The (11-20) surface of InGaNAs (P3m1) (3.5 Å film) was studied in DFT-PBE, where its EA equals 3.80 eV.
Within DFT-PBEsol, a (111)-oriented surface of vacancy-ordered double perovskite SnCs2Cl6 (17.9 Å film) is found to have an EA of 4.09 eV.
Within DFT-PBE, a (11-20)-oriented surface of Al2AsP (P3m1) (3.9 Å film) is found to have an EA of 3.86 eV.
Within DFT-r2SCAN, a (11-20)-oriented surface of MgGaInO4 (R3m) (6.7 Å film) is found to have an EA of 4.02 eV.
Within DFT-PBEsol, the (010) surface of GaAl2P2As (Imm2) (11.7 Å film) is found to have an EA of 4.38 eV.
A (100)-oriented surface of MgSiO3 (C2/m) (15.5 Å film) was studied in DFT-PBEsol, where its EA equals 3.26 eV.
Within DFT-r2SCAN, a two-dimensional crystal of MoTe2 is found to have an EA of 3.93 eV.
A two-dimensional crystal of Hf4S4TeSe3 was studied in DFT-PBE, where its EA equals 5.12 eV.
A two-dimensional crystal of Pt4SeS5Te2 was studied in DFT-PBE (remark: doubtful), where its EA equals 4.74 eV.
A two-dimensional crystal of BN (P-6m2) (4 layers) was studied in vdW-DF-cx (remark: doubtful), where its EA equals 1.70 eV. When BN (cubic, F-43m) is measured, the electron affinity is -0.3 eV.
Within DFT-PBEsol, the (10-11) surface of C (R-3) (13.4 Å film, hydrogen-capped) is found to have an EA of 1.03 eV.
A two-dimensional crystal of Bi4Sb2Te2S7 was studied in vdW-DF-C09, where its EA equals 5.11 eV.
A (11-20)-oriented surface of AlTlSSe (R3m) (3.7 Å film) was studied in DFT (LDA), where its EA equals 4.36 eV.
Within DFT-PBE, a two-dimensional crystal of HfSSe is found to have an EA of 5.08 eV.
A (10-10)-oriented surface of wurtzite GaAs (P63mc) (3.4 Å film) was studied in DFT-r2SCAN, where its EA equals 3.39 eV. In the lab, GaAs (F-43m) shows an electron affinity of 4.07 eV (300 K).
Within DFT-PBE, a (11-20)-oriented surface of AlGaAsSb (P3m1) (4.2 Å film) is found to have an EA of 3.71 eV.